First-principles data

formula, space group, system, method, remark, result, measured
Pt2Ta5Ti, P-4m2, "neutral titanium vacancy, 32-site supercell, all Δμ = 0 relative to the elemental phases", PET-OMat-S (machine-learned potential), -, energy of formation 3.0 eV, -
TiCs2ClBr5, I4mm, -, HSE06, -, enthalpy of formation -1.8 eV per atom, -
Rh4MoZr5, P4/mmm, "(110) face, thickness t = 9.3 Å", r2SCAN, -, average nearest-neighbor distance 2.715 angstrom; extent of the slab's atomic coordinates along the surface normal 7.135 angstrom; minimum atomic pair distance r_min 2.607 angstrom, -
Pd4Pt4Fe, I4/mmm, -, PBEsol, -, volume 15 A^3/atom, -
Mo4W2Ta3, P-3m1, "neutral tungsten vacancy, 36-site supercell, all Δμ = 0 relative to the elemental phases", optB88-vdW, doubtful: it includes the strain energy of another functional's geometry, energy of formation 4.5 eV, -
Sc4Pd2Al, R-3m, "(0001) surface, 14.7 Å film", PBEsol, -, vacuum work function 2.7 eV, -
1T-platinum disulfide, -, -, r2SCAN+D3(BJ), -, calculated widest DOS gap near the Fermi level EF 0.842 eV; calculated gap between the highest occupied and lowest unoccupied levels 0.842 eV, band gap 0.95 eV
GaScO3, C2/c, -, PBEsol, -, enthalpy of formation -2.8 eV per atom, -
AgCu3In, P-1, -, r2SCAN+SOC, -, density of states N(E) averaged over approximately EF ± 0.4 eV 0.290 states/eV per atom, -
AgLaCaSe3, P2_1/m, "(001) face, thickness t = 17.9 Å", HSE06, -, surface energy per unit area 0.3 J/m², -
Ga6Al2N5P3, Pm, "C substituting for P (site 1 of 3), 1 in 6", TM, doubtful: it includes the strain energy of another functional's geometry, substitutional energy 1.3 eV, -
Pb2SrTe2Se, C2/m, -, MACE-MPA-0 (machine-learned potential), -, polycrystalline transverse sound velocity 1.785 km s⁻¹; θD from elastic constants 181.5 K, -
BiZn2Y5, I4/mcm, "substitutional lithium impurity at the zinc site, substitution level 1/8", BEEF-vdW, -, density of states N(E) averaged over approximately EF ± 0.4 eV 1.016 states/eV per atom, -
CoPd4Ni3, P3m1, "(11-20) surface, 5.3 Å film", PBEsol, -, average nearest-neighbor distance 2.438 angstrom; extent of the slab's atomic coordinates along the surface normal 4.132 angstrom; minimum atomic pair distance r_min 2.287 angstrom, -
Cs2MoO2S2, C2/c, -, r2SCAN, -, enthalpy of formation -1.8 eV per atom, -
HgCdSeTe, P3m1, -, WC, -, calculated gap between the highest occupied and lowest unoccupied levels 0.000 eV, -
Zn2Ir4ZrHf, P4/mmm, "substitutional titanium impurity at the zirconium site, substitution level 1/4", r2SCAN+SOC, doubtful: it includes the strain energy of another functional's geometry, substitutional energy -0.2 eV, -
EuHCl, P4/nmm, -, vdW-DF2, -, net magnetization 2.3 μB/atom, -
Rh2Sc3, P-3m1, "(0001) face, thickness t = 5.5 Å", r2SCAN, -, vacuum work function 2.8 eV, -
Pt3Zr2Se10, P-3m1, "neutral platinum vacancy (site 2 of 2), supercell size: 45 atoms", rVV10, -, density of states N(E) averaged over approximately EF ± 0.4 eV 0.278 states/eV per atom, -
La4Te2SeS, P2/m, "neutral lanthanum vacancy (next to 1 S, 2 Se and 3 Te), supercell size: 32 atoms", HSE06, -, density of states N(E) averaged over approximately EF ± 0.4 eV 0.362 states/eV per atom, -
GaInPAs, R3m, -, r2SCAN, -, a 4.087 angstrom; c 80.51 angstrom, -
Ni5Ge, C2/m, -, PET-OMat-S (machine-learned potential), -, compression modulus 189 GPa, -
CoTa5, Cmmm, "(010) face, thickness t = 19.9 Å", r2SCAN+rVV10, -, vacuum work function 4.8 eV, -
FeCr4Nb5, P4/mmm, "(110) face, thickness t = 8.6 Å", HSE03, doubtful: it includes the strain energy of another functional's geometry, surface energy per unit area 2.0 J/m², -
InTi5, Amm2, "(010) face, thickness t = 4.4 Å", r2SCAN+D3(BJ), -, surface energy per unit area 2.1 J/m², -
Al3InP3As, Cm, "neutral phosphorus-on-aluminum antisite (site 3 of 3), supercell size: 48 atoms", HSE06, -, calculated widest DOS gap near the Fermi level EF 1.122 eV; calculated gap between the highest occupied and lowest unoccupied levels 0.590 eV, -
Zn2Ru2YC, P4/mmm, "neutral hydrogen interstitial, supercell size: 24 atoms", r2SCAN, -, largest displacement magnitude among host-lattice atoms 0.070 angstrom, -
Be2SrP2, I4/mmm, "neutral phosphorus vacancy, 25-site supercell, all Δμ = 0 relative to the elemental phases", r2SCAN, -, energy of formation 3.6 eV, -
Sc5Si2Te2, Cmce, "(001) surface, 10.8 Å film", r2SCAN, -, vacuum work function 2.8 eV, -
Ti5PdSb2, C2/c, "Nb substituting for Ti (6-fold site), 1 in 20", HSE06, -, density of states N(E) averaged over approximately EF ± 0.4 eV 0.780 states/eV per atom, -
RuLa2NaO6, P2_1/c, "substitutional magnesium impurity at the sodium site, substitution level 1/4", optB88-vdW, not the ground state, net spin magnetization integrated over the cell 11 μB; maximum local spin moment 1.781 μB, -